Simulation summary

Task: estimate the WC result for an aluminum dopant on an indium site (Al_In) (site 2 of 2) in orthorhombic GaIn3As2Sb2 in Amm2, orthorhombic (1 in 12) (remark: doubtful: it includes the strain energy of another functional's geometry).
Answer: substitution energy -0.35 eV

Task: estimate the HSE06 result for a sodium dopant on a barium site (Na_Ba) (site 2 of 2) in monoclinic ZnBa2O3 in C2/c, monoclinic (1 in 8) (remark: doubtful: it includes the strain energy of another functional's geometry).
Answer: substitution energy 4.57 eV

Q: What does MS-PBEl give for a cobalt dopant on a nickel site (Co_Ni) in tetragonal NiSc2La in P4/mmm, tetragonal (1 in 8) (remark: doubtful: it includes the strain energy of another functional's geometry)?
A: The substitution energy is 0.31 eV.

Task: estimate the r2SCAN result for a gadolinium dopant on a calcium site (Gd_Ca) in cotunnite-type CaF2 (1 in 8) (remark: doubtful: it includes the strain energy of another functional's geometry).
Answer: substitution energy 2.55 eV

Q: What does r2SCAN give for an arsenic dopant on a tin site (As_Sn) (site 3 of 4) in tetragonal Sn9La2Mg in P4/mmm, tetragonal (1 in 18)?
A: The substitution energy is -0.09 eV.

Q: What does MACE-MPA-0 (machine-learned potential) give for a hafnium dopant on a titanium site (Hf_Ti) (site 4 of 5) in monoclinic VTi5C2N4 in Cm, monoclinic (1 in 15)?
A: The substitution energy is 0.00 eV.

Q: What does SevenNet-0 (machine-learned potential) give for an oxygen dopant on an arsenic site (O_As) in NiAs-type AlAs (1 in 18)?
A: The substitution energy is -3.68 eV.

Task: estimate the HSE06 result for a zinc dopant on a cadmium site (Zn_Cd) in cubic Cd3BeTe4 in P-43m, cubic (1 in 12) (remark: doubtful: it includes the strain energy of another functional's geometry).
Answer: substitution energy -0.03 eV

Q: What does PBEsol give for Zr substituting for Al (site 1 of 2) in D022 VAl3 in I4/mmm (1 in 27)?
A: The substitution energy is 0.59 eV.

Task: estimate the LDA result for Cl substituting for S (site 2 of 4) in NbWV2S8 in Imm2 (1 in 16) (remark: doubtful: it includes the strain energy of another functional's geometry).
Answer: substitution energy -0.86 eV

Q: What does PET-OMat-S (machine-learned potential) give for an indium dopant on a magnesium site (In_Mg) (10-fold site) in orthorhombic Zn2Mg5Sr in Immm, orthorhombic (1 in 15)?
A: The substitution energy is -0.37 eV.

Q: What does PBEsol give for Ga substituting for Zn (site 2 of 2) in BeHgZn2Te4 in I-4 (1 in 10)?
A: The substitution energy is 1.04 eV.